Formula; Space group; Theory; Magnetic moment per atom [μB per atom]
MgTa3C4; #166; DFT (PBEsol); 0.0